First-principles data

Q: What does HSE06 give for Tl4SSe [C2/m]?
A: The theoretical E$_{gap}$ is 0.00 eV.